SrRh6Sn3As in P-6m2, neutral Sr_i center, 33-atom simulation cell, with respect to the elemental phases by r2SCAN meta-GGA (remark: doubtful) → E_f 4.8 eV
La2RhPtP2 in P3m1, neutral V_Rh center, 54-atom simulation cell, with respect to the elemental phases by DFT (PBEsol) → E_f 1.2 eV